Calculated properties

| Formula | Symmetry | System | Functional | Remark | Formation energy for EF in the middle of the band gap [eV] |
|---|---|---|---|---|---|
| Ag1 Ba1 La1 S1 Se2 | Cmcm, No. 63 | Gd(La), in the growth regime where the defect forms most readily | r2SCAN+rVV10 with HSE06 band edges | - | -0.03 |
| V2O5 | Cc | F on O's site, site 4a at 0.39 0.24 0.61, in the growth that favours it most | r2SCAN with HSE06 band edges | further charges may be stable | -0.72 |
| Be1 O4 Zn3 | Pmn21, No. 31 | Zn(Be), in the growth regime where the defect forms most readily | r2SCAN with HSE06 band edges | - | 0.27 |
| brookite TiO2 | Pbca | Al on Ti's site, in the growth that favours it most | r2SCAN with HSE06 band edges | - | 0.68 |